According to r2SCAN meta-GGA, the Nd-Ni-Sn compound NdNiSn2 in Cmcm (remark: 4f moments left out) has a net spin moment of 0.0 Bohr magnetons per atom.